Computed values

When a free-standing (111) film of 6 cation layers cut from polar orthorhombic (Pca21) ZrO2 (polar axis c, with 1 × (OH⁻ added on the positive face and H⁺ added on the negative face), doped with 1 La for Zr and 1 interstitial H per 46 Å² cell, dopants in the outermost cation layer at the polarization's positive face) is calculated with LDA on r²SCAN+rVV10 geometries (remark: not checked against measurements), the solution energy (taking up hexagonal La2O3 and H2O and giving off monoclinic ZrO2) is -2.404 eV per La.

We ran LDA on r²SCAN+rVV10 geometries on an unsupported (001) nanosheet comprising 6 cationic layers of m-HfO2 (P21/c) (2×1 cell, bare, doped with 1 La for Hf and 1 F for O per 53 Å² cell, dopants in the second cation layer) (remark: not checked against measurements; includes a lasting rearrangement of the host) and found that its solution energy (taking up hexagonal La2O3 and HF and giving off monoclinic HfO2 and H2O) is -0.541 eV per La and its change on doping in the vacuum-level step (face near the dopants minus far face) is 0.19 eV.